Compound & Space group & Theory & Energy of formation [eV/atom] \\
\hline
MoMnRh2 & I4/mmm & DFT (r2SCAN) & -0.24 \\
Zr2Ta5In & P4/mmm & DFT (PBEsol) & -0.07 \\
TiRh5Ir4 & C2/m & DFT (r2SCAN) & -0.31 \\
YN6 & P63/m & DFT (r2SCAN) & -0.20 \\
KRh2As2 & I4/mmm & r²SCAN+rVV10 & -0.69 \\
ThNiGeSi & Cmcm & DFT (PBEsol) & -0.84 \\
RbHTeO3 & Pc & DFT (r2SCAN) & -1.31 \\
Rb5Na7Lu4F24 & P2 & DFT (r2SCAN) & -3.53 \\
Ce2IrN3 & Immm & DFT (r2SCAN) & -1.28 \\
ZnGa2SnP4 & Pm & hybrid DFT (HSE06) & -0.37 \\
Cs6O2Te & P-31m & r²SCAN+rVV10 & -1.20 \\
Zr3AsTe3 & P6_3/m & r²SCAN+rVV10 & -1.14 \\